## Y3GeS2 (P-3m1, #164)
r2SCAN results
ρλ along the worst axis: 27.2 ×10⁻¹⁶ Ω m²

## cesium sodium gallium hydride CsNaGa2H8 (R-3, #148)
r2SCAN results
H 1s PDOS per atom integrated over occupied states: 1.2
occupied H 1s band center relative to the valence band maximum: -1.31 eV